Computed values

orthorhombic AlGa₃NP₃ in Pmm2, orthorhombic by DFT (PBEsol) => volume per atom 17.7 Å³ per atom
cubic Zn₃CdS₄ in P-43m, cubic by PBEsol+D3(BJ) => E_f -0.80 eV/atom
Na2LiTlI4 in Cmmm by MGGAC => electron effective mass 0.45 m_0
tetragonal HgCs₂S₂ in I4/mmm, tetragonal by r2SCAN meta-GGA (remark: doubtful) => harmonic mean of the directional hole effective masses 1.447 m_0
orthorhombic RuWTa in Amm2, orthorhombic by DFT (PBEsol) (remark: without LO-TO splitting) => highest-frequency Γ mode without LO–TO splitting 224 1/cm
orthorhombic Al₂Ni in Immm, orthorhombic by r2SCAN meta-GGA => E_f -0.41 eV/atom
rhombohedral RhKSe₂ in R3m, rhombohedral, +1.5% equibiaxial strain in (0001) by PET-OMAD-S (machine-learned potential) => min. optical phonon freq. at Γ (imag. as negative) 99.21 1/cm
Al2GeO5 in Cmcm by rigid-ion Morse (force field) (remark: doubtful: it relaxed to a cell whose proportions differ from the given one's by over 8%) => min. optical phonon freq. at Γ (imag. as negative) 100.7 1/cm
tetragonal HgSiN₂ in I-42d, tetragonal by DFT-LDA (remark: doubtful: it includes the strain energy of another functional's geometry) => E_f -0.58 eV/atom
rhombohedral SnGe₂Sb₂Te₆ in R3m, rhombohedral, at a pressure of 4 GPa by r2SCAN+rVV10 => volumetric strain -8.795 %
tetragonal SnPbSe₂ in P4/mmm, tetragonal by rVV10 (remark: without LO-TO splitting) => highest-frequency Γ mode without LO–TO splitting 92 1/cm
RuSe2 in P42/mnm by GAM => min. optical phonon freq. at Γ (imag. as negative) -35.31 1/cm
hexagonal AlHf₂O in P6₃/mmc, hexagonal, lattice fixed to that of Ti₂AlO by mBEEF => density of states N(E) averaged over approximately EF ± 0.2 eV 0.384 states/eV per atom
monoclinic ZrHfLa₂O₇ in Cm, monoclinic, at a pressure of 5 GPa by DFT (PBEsol) => volume per atom 13.0 Å³ per atom
cubic NbRhBa₂O₆ in Fm-3m, cubic by r2SCAN meta-GGA => volume per atom 13.3 Å³ per atom
hexagonal Ca₂SeTe in P-6m2, hexagonal by rMS-RPBEl => computed band-gap energy 2.73 eV